Simulation summary

crystal	space group	functional	result
Er2Al3N5	Cmc21	DFT (r2SCAN)	crystallographic density Dx 6.70 g/cm3; energy above the convex hull of competing phases 113 meV per atom
Ga2SiTe5	P2_1	r²SCAN+rVV10	crystallographic density Dx 5.32 g/cm3; energy above the convex hull of competing phases 33 meV per atom; energy of cohesion 3.16 eV/atom
Cu4Bi2O	P1	r²SCAN+rVV10	crystallographic density Dx 9.42 g/cm3; energy above the convex hull of competing phases 54 meV per atom; energy of cohesion 3.76 eV/atom; Fermi-level density of states 0.22 per eV per atom
YMnSi	P4/nmm	DFT (r2SCAN)	crystallographic density Dx 4.93 g/cm3; energy above the convex hull of competing phases -15 meV per atom; energy of cohesion 4.68 eV/atom; Fermi-level density of states 0.38 per eV per atom
ordered Ba0.4Ca0.6O	P2_1/m	DFT (r2SCAN)	crystallographic density Dx 4.71 g/cm3; energy above the convex hull of competing phases 94 meV per atom; energy of cohesion 5.39 eV/atom
Co5Pd3	P4/mmm	DFT (r2SCAN)	crystallographic density Dx 10.17 g/cm3; energy above the convex hull of competing phases 64 meV per atom; energy of cohesion 4.44 eV/atom; Fermi-level density of states 0.76 per eV per atom
Ca3Cr2O7	Cmc2_1	r²SCAN+U	crystallographic density Dx 4.13 g/cm3; energy above the convex hull of competing phases 34 meV per atom
ZnTa2N4	R-3	DFT (r2SCAN)	crystallographic density Dx 7.60 g/cm3; energy above the convex hull of competing phases 96 meV per atom; energy of cohesion 6.15 eV/atom
Co3RhSi2	P4/mmm	DFT (r2SCAN)	crystallographic density Dx 8.16 g/cm3; energy above the convex hull of competing phases 147 meV per atom; energy of cohesion 5.13 eV/atom; Fermi-level density of states 0.65 per eV per atom
ordered Sc0.75In0.25N	P4mm	DFT (r2SCAN)	crystallographic density Dx 4.43 g/cm3; energy above the convex hull of competing phases 46 meV per atom; energy of cohesion 5.82 eV/atom; Fermi-level density of states 0.06 per eV per atom
TiTa3C	Amm2	DFT (r2SCAN)	crystallographic density Dx 12.78 g/cm3; energy above the convex hull of competing phases 146 meV per atom; energy of cohesion 7.53 eV/atom; Fermi-level density of states 0.78 per eV per atom
TiMo6S8	R-3	DFT-PBEsol	crystallographic density Dx 5.86 g/cm3; energy above the convex hull of competing phases 88 meV per atom; Fermi-level density of states 0.38 per eV per atom